Calculated properties

| compound | symmetry | theory | remark | magnetization M [Bohr magnetons per atom] |
|---|---|---|---|---|
| trigonal W2AlTlO8 | P-3m1 | r2SCAN+rVV10 | - | 0.00 |
| tetragonal GaFe8Mn2KAs4 | P4/m | r2SCAN | - | 1.77 |
| CaFe3Ti4O12 | Im-3 | HSE06 | the magnetic order is undecided | 0.00 |
| trigonal GaBiTeO6 | P-31c | HSE06 | - | 0.00 |